Calculated properties

[DFT-HSE06] Sr7CuPd8F48 in P1: calculated bandgap = 3.40 eV
[a learned potential, on a structure that the potential relaxed and DFT didn't] Ca2Cu3TaO6 in C2/m, #12: equilibrium volume V0 from ML force field relaxation only (no DFT relaxation) = 14.20 A^3/atom, MLIP formation energy (MLIP-relaxed structure, no DFT relaxation) = -2.309 eV per atom, energy relative to competing phases from a machine-learning potential, on a geometry optimized with the potential but not with DFT = 16 meV/atom
[DFT-r2SCAN] cubic perovskite BaNbO3(211) surface: work function Φ = 2.55 eV
[r²SCANh] Ni2Mo3O11 in P-1, #2: calculated Eg^dir = 3.29 eV, calculated band gap including spin-orbit coupling = 3.25 eV, crystallographic density Dx = 4.95 g/cm3, formation energy with respect to competing phases = 41 meV/atom
[r²SCAN+rVV10] Mg3Zn11O14 in R3, #146: bulk modulus = 191 GPa
[r²SCANh] Sr23LaBiTe7O48 in P-1: calculated bandgap = 4.35 eV
[DFT-r2SCAN] CaTi4SiN3 in P4/nmm: formation energy = -1.49 eV per atom
[DFT-r2SCAN] Sc13N15 in P4/nmm, #129: formation energy = -2.00 eV per atom
[PBE0 with 18% exact exchange] Mg63Zn8GeN48 in P3, #143, share: 18: PBE0 band gap with 18% exact exchange = 1.18 eV
[r²SCAN+rVV10] NaSmS2 in I41/amd (remark: 4f moments left out): total magnetic moment per atom = 0.00 μB per atom
[DFT-r2SCAN] CuSc3O6 in R-3, #148: highest magnetic moment on any atom = 1.03 μ_B, saturation magnetization = 0.00 T, energy change from FM to the most stable non-FM ordering = -6 meV per magnetic atom
[r²SCAN+rVV10] CsHf12B16Sb8 in P-3m1, #164: V/N = 17.4 A^3/atom
[DFT-r2SCAN] Cd2Si3Se8 in P-4: bulk modulus = 30 GPa
[DFT-HSE06] BSe in P-3m1: total magnetic moment per atom = 0.00 μB per atom
[DFT-r2SCAN] Sr20Ge11(110) surface in Amm2, #38 (remark: perhaps lowered by a distortion): specific surface energy = 0.62 J/m^2
[DFT-r2SCAN] CaZn2P2(01-11) surface in P-3m1, #164: specific surface energy = 0.55 J/m^2
[DFT-r2SCAN] ZnMo2O7 in Pa-3, #205: crystallographic density Dx = 3.48 g/cm3, formation energy with respect to competing phases = 37 meV/atom, cohesive energy of the solid = 5.24 eV per atom
[DFT-r2SCAN] AuVO4 in C2/c, #15: total magnetic moment per atom = 0.00 μB per atom
[r²SCAN+rVV10] lead(IV) sulfide in I4/mcm, #140: elongation of the equilibrium crystal shape = 1, flatness of the equilibrium crystal habit = 1.21, dominant facet family's share of the equilibrium crystal shape (ECS) area = 66 %, Wulff-shape surface energy Σγ_hkl A_hkl/ΣA_hkl = 0.45 J/m^2, ΔEf (5 nm particle) = -0.336 eV per atom, sphericity of the Wulff shape = 0.93
[the study of a defect (r²SCAN, against HSE06's band edges, with one trapped carrier's self-interaction removed)] calcium tin oxide in Pnma, #62, Ga substitutional on Sn: E_form (mid-gap Fermi level, growth conditions favoring the defect) = 1.01 eV
[r²SCAN+rVV10] Mg5InAl9Te20(211) surface in I-4, #82: specific surface energy = 0.51 J/m^2
[DFT-r2SCAN] YHf5Zr10O29Cl in P1, #1: formation energy = -3.55 eV per atom
[DFT-r2SCAN] BaLa2O4 in Cmcm, #63: crystallographic density Dx = 6.18 g/cm3, formation energy with respect to competing phases = 40 meV/atom, cohesive energy of the solid = 6.42 eV per atom
[DFT-r2SCAN] Ti5Ta2Re3Ni2Cu6 in P4/mmm, #123: V/N = 13.9 A^3/atom